TiZrSr2O6 (P4/mmm, No. 123), under 3 GPa by CHGNet 0.3.0+D3(BJ) (machine-learned potential) => average volume per atom 13.0 Å^3/atom
Pt2S3Se (P3m1, No. 156) by rev-vdW-DF2 => unit-cell edge length a 3.607 Å, c lattice constant 10.60 Å, D_calc 7.865 g/cm³, mean nearest-neighbour distance 2.428 Å